- Ca₂UO₅ (C2/c, #15): DD-RSH-CAM with spin-orbit coupling calculated band gap 5.77 eV
- LiSc₃O₄ (Pm-3m, #221): r2SCAN calculated band gap 0.00 eV